bixbyite In2O3 in Ia-3, Be on In's site, charge 0, spin 1/2, on the In site with 6 O at a mean 2.19 Å, about C1 symmetry, nucleus: In with 6 O at 2.11 to 2.25 Å, 2.25 Å from the atom with the most spin by DD-PBE0 on HSE06 geometries (remark: a lower, rearranged state exists) -> CQ(¹¹⁵In) 161 MHz, ∫(ρ↑ − ρ↓) dV over the atom's Voronoi cell -0.005 electrons